{"formula": "ordered CoGe0.25Si0.75", "sg": "P21, No. 4", "xc": "r2SCAN", "⟨d_NN⟩ (Co site, 10-fold coordination) [angstrom]": 2.500}